{"compound": "Mn-Fe-Al compound MnFe4Al3", "space_group": "#123", "system": "+2% [001] uniaxial strain, lateral dimensions fixed", "method": "HSE", "total magnetic moment per atom [Bohr magnetons per atom]": 1.87}
{"compound": "Fe-Mn-Pt compound Fe2Mn3Pt", "space_group": "#164", "system": "-1.2% isotropic strain within the (0001) plane", "method": "revTPSS", "total magnetic moment per atom [Bohr magnetons per atom]": 1.84}
{"compound": "Mn4FeNi3", "space_group": "Pmmm", "method": "r²SCAN", "total magnetic moment per atom [Bohr magnetons per atom]": 2.22}
{"compound": "Ti-Co compound TiCo7", "space_group": "#225", "system": "-2.25% isotropic strain within the (001) plane", "method": "LDA", "total magnetic moment per atom [Bohr magnetons per atom]": 0.93}
{"compound": "Pt-Ni compound Pt5Ni2", "space_group": "#139", "method": "r²SCAN", "total magnetic moment per atom [Bohr magnetons per atom]": 0.45}
{"compound": "Sr-Ca-Ni compound SrCa3Ni4", "space_group": "#156", "method": "r²SCAN", "total magnetic moment per atom [Bohr magnetons per atom]": 0.07}
{"compound": "Ta-Ir-Mn compound Ta2Ir5Mn", "space_group": "#38", "method": "r²SCAN", "total magnetic moment per atom [Bohr magnetons per atom]": 0.39}
{"compound": "Mn-Pt-Ni-In compound MnPtNiIn", "space_group": "#216", "system": "pressure: 4 GPa", "method": "WC", "total magnetic moment per atom [Bohr magnetons per atom]": 1.03}
{"compound": "V-Cr-Co-Rh compound VCr2CoRh4", "space_group": "#139", "method": "SOGGA11", "total magnetic moment per atom [Bohr magnetons per atom]": 0.15}
{"compound": "VCu3", "space_group": "Pm-3m", "method": "r2SCAN+rVV10", "total magnetic moment per atom [Bohr magnetons per atom]": 0.83}
{"compound": "V4O9 (vanadium oxide)", "space_group": "#62", "method": "r²SCAN", "total magnetic moment per atom [Bohr magnetons per atom]": 0.15}
{"compound": "Sr2YFe3O9 (strontium yttrium iron oxide)", "space_group": "#164", "method": "r²SCAN", "total magnetic moment per atom [Bohr magnetons per atom]": 0.79}